Calculated properties

Task: estimate the hybrid DFT (HSE06) result for a S-on-Se substitution (S_Se) (site 4 of 6) in BiSb3Se6 (space group P21/m) (1 out of 24) (remark: doubtful: it includes the strain energy of another functional's geometry).
Answer: substitution energy E_sub 0.05 eV

Q: What does DFT (LDA) give for PdP2S6 (space group C2)?
A: The orientationally averaged effective hole mass (harmonic average) is 0.934 m0.

Q: What does rVV10 give for a 2D form of SbTeBr (space group P3m1) (2-layer slab) (remark: doubtful)?
A: The conduction band minimum below the vacuum level is 5.92 eV.

Q: What does hybrid DFT (HSE06) give for an Al-on-Pd substitution (Al_Pd) (site 3 of 3) in vysotskite (PdS) (space group P42/m) (1 out of 16)?
A: The calculated largest spacing between adjacent energy levels near the Fermi level is 0.981 eV and the calculated electronic gap between occupied and empty levels is 0.000 eV.
Experimentally, PdS (P42/m) has a band gap of 1.6 eV (approximate, n-type).

Q: What does hybrid DFT (HSE06) give for a neutral Cu interstitial (Cu_i) in Cd3Zn5S5Se3 (space group Cm) (simulation box of 32 atoms)?
A: The calculated largest spacing between adjacent energy levels near the Fermi level is 1.822 eV and the calculated electronic gap between occupied and empty levels is 0.000 eV.

Task: estimate the hybrid DFT (HSE06) result for tetragonal SrHfO3.
Answer: calculated electronic band gap 5.65 eV
In the lab, SrHfO3 (cubic perovskite, Pm-3m) shows a band gap of 6.1 eV.

Task: estimate the r²SCAN+rVV10 result for a Cu-on-Zn substitution (Cu_Zn) (site 1 of 2) in HgZn2S3 (space group R3m) (1 out of 8) (remark: doubtful: the moment doesn't fit the electron count, so bands are partly filled on this k-mesh).
Answer: calculated largest spacing between adjacent energy levels near the Fermi level 0.922 eV and calculated electronic gap between occupied and empty levels 0.000 eV

Task: estimate the optB86b-vdW result for a neutral Ge vacancy in LaZn2GaGe (space group P4/nmm) (40-atom cell, from the pure elements) (remark: doubtful: it includes the strain energy of another functional's geometry).
Answer: energy of formation 1.31 eV

Task: estimate the DFT (r2SCAN) result for an Al-on-vanadium substitution (Al_V) in tetragonal LaVO4 (1 out of 8).
Answer: a-axis length 7.458 angstrom, lattice constant c 6.568 angstrom, mean distance between the dopant and its 4 nearest neighbours 1.752 angstrom and volumetric strain based on volume per atom 0.138 %

Task: estimate the DSH result for Rb3InI4 (space group Cmmm).
Answer: calculated largest spacing between adjacent energy levels near the Fermi level 4.917 eV and calculated electronic gap between occupied and empty levels 4.917 eV

Task: estimate the hybrid DFT (HSE06) result for a (0 1 0) slab of Co6GaAl5 (space group Cmmm) (slab thickness = 6.0 Å).
Answer: E_vac − EF 4.69 eV

Task: estimate the MACE-MPA-0 (machine-learned potential) result for MoFePtNi (space group I-4m2).
Answer: V/N 13.4 Å³ per atom

Task: estimate the DFT-PBEsol result for a P-on-Te substitution (P_Te) in a sheet of ScTeI (1 out of 12).
Answer: E_vac − EF 5.49 eV

Q: What does DFT (r2SCAN) give for a neutral Pd vacancy (3-fold site) in Pd5S2 (space group P-1) (28-atom cell)?
A: The avg. 1NN radial relaxation around the defect (+ outward, − inward) is 0.006 angstrom and the maximum host-atom displacement is 0.126 angstrom.

Q: What does DFT (r2SCAN) give for a neutral N-site vacancy (V_N) (site 4 of 6) in ScAl2N3 (space group P3m1) (simulation box of 48 atoms) (remark: doubtful: the moment doesn't fit the electron count, so bands are partly filled on this k-mesh)?
A: The total spin moment per cell is 0.628 μB and the largest atomic spin magnetic moment is 0.127 μB.

Q: What does DFT (r2SCAN) give for Sr2CdSb2 (space group Cmc21)?
A: The formation energy per atom is -1.03 eV atom⁻¹.

Q: What does DFT (r2SCAN) give for ScZr8 (space group I4/mmm)?
A: The density of states within about 0.2 eV of the Fermi energy is 1.480 states/eV per atom.

Q: What does MGGAC give for B6P5N (space group P-62m) (remark: doubtful)?
A: The orientationally averaged effective hole mass (harmonic average) is 0.340 m0.

Task: estimate the r²SCAN+SOC result for a neutral Cu-on-Ag antisite (Cu_Ag) in AgCu6 (space group R-3) (supercell size: 28 atoms, chemical potential limit: Cu-rich) (remark: doubtful: it includes the strain energy of another functional's geometry).
Answer: energy of formation 0.13 eV

Q: What does DFT (LDA) give for the (010) surface of ScZr5N6 (space group C2/m) (9.6 Å film)?
A: The E_vac − EF is 3.06 eV.

Q: What does hybrid DFT (HSE06) give for Ru2Ir2Co (space group R3m)?
A: The calculated electronic band gap is 0.00 eV.

Q: What does DFT-PBEsol give for a (1 0 0) slab of USbTe (space group P4/nmm) (slab thickness = 6.4 Å)?
A: The average nearest-neighbor distance is 3.041 angstrom, the film thickness (nucleus to nucleus) is 4.407 angstrom and the minimum interatomic distance is 2.963 angstrom.

Task: estimate the DFT-PBEsol result for a W-on-Ge substitution (W_Ge) (6-fold site) in γ-Ge3N4 (space group Fd-3m) (1 out of 24) (remark: doubtful).
Answer: total spin moment per cell 0.148 μB and largest atomic spin magnetic moment 0.069 μB

Task: estimate the N12 result for YZrBi (space group P4/nmm).
Answer: density of states within about 0.2 eV of the Fermi energy 0.910 states/eV per atom